First-principles data

PBEsol run on Ta2WC2Si (space group I4mm) finished: lowest zone-center optical phonon frequency (negative if imaginary) = 90.66 cm⁻¹
PBEsol run on Sc2S3 (space group R-3), at 1.5 gigapascals (remark: without LO-TO splitting) finished: highest optical phonon frequency at Γ = 359 cm⁻¹